Simulation summary

Ti3NiIr2InAl2 (Amm2)
functional: r2SCAN meta-GGA
states at the Fermi level per eV per atom of its element (Ti 3d): 0.31
states at the Fermi level per eV per atom of its element (Ni 3d): 0.20
states at the Fermi level per eV per atom of its element (Ir 5d): 0.072
states at the Fermi level per eV per atom of its element (In 5s): 0.006
states at the Fermi level per eV per atom of its element (In 5p): 0.10
states at the Fermi level per eV per atom of its element (Al 3p): 0.10

MoCr5 (Cmmm)
functional: r2SCAN meta-GGA
states at the Fermi level per eV per atom of its element (Mo 4d): 0.20
states at the Fermi level per eV per atom of its element (Cr 3d): 0.13

LaMnGe2 (Cmcm)
functional: r2SCAN meta-GGA
states at the Fermi level per eV per atom of its element (La 5d): 0.43
states at the Fermi level per eV per atom of its element (La 4f): 0.077
states at the Fermi level per eV per atom of its element (Mn 3d): 0.37
states at the Fermi level per eV per atom of its element (Ge 4s): 0.065
states at the Fermi level per eV per atom of its element (Ge 4p): 0.19

NdTl (Pm-3m)
functional: r2SCAN meta-GGA
states at the Fermi level per eV per atom of its element (Nd 5d): 0.94
states at the Fermi level per eV per atom of its element (Tl 6s): 0.031
states at the Fermi level per eV per atom of its element (Tl 6p): 0.21

Sc3NiGa3 (C2/m)
functional: r2SCAN meta-GGA
states at the Fermi level per eV per atom of its element (Sc 3d): 0.67
states at the Fermi level per eV per atom of its element (Ni 3d): 0.40
states at the Fermi level per eV per atom of its element (Ga 4s): 0.013
states at the Fermi level per eV per atom of its element (Ga 4p): 0.25

TiW3B4 (Pmm2)
functional: r2SCAN meta-GGA
states at the Fermi level per eV per atom of its element (Ti 3d): 0.71
states at the Fermi level per eV per atom of its element (W 5d): 0.54
states at the Fermi level per eV per atom of its element (B 2p): 0.081

Ta2V3Ge (P63/mmc)
functional: r2SCAN meta-GGA
states at the Fermi level per eV per atom of its element (Ta 5d): 0.89
states at the Fermi level per eV per atom of its element (V 3d): 1.32
states at the Fermi level per eV per atom of its element (Ge 4s): 0.056
states at the Fermi level per eV per atom of its element (Ge 4p): 0.27

VSbF2 (C2/m)
functional: r2SCAN+U+rVV10
states at the Fermi level per eV per atom of its element (V 3d): 0.033
states at the Fermi level per eV per atom of its element (Sb 5s): 0.038
states at the Fermi level per eV per atom of its element (Sb 5p): 0.78
states at the Fermi level per eV per atom of its element (F 2p): 0.003